Mg<sub>3</sub>PtPd<sub>8</sub> in R-3m, no. 166 | PBEsol+DMFT | largest paramagnetic-state d-shell local moment at long times 0.055 μ_B | largest instantaneous d-shell magnetic moment 0.650 μ_B | ratio of the quasiparticle effective mass to the band mass 1.062
ordered Hf<sub>0.5</sub>Zr<sub>0.5</sub>Fe<sub>2</sub> in P-3m1, no. 164 | PBEsol+DMFT | largest paramagnetic-state d-shell local moment at long times 0.986 μ_B | largest instantaneous d-shell magnetic moment 2.054 μ_B | ratio of the quasiparticle effective mass to the band mass 2.191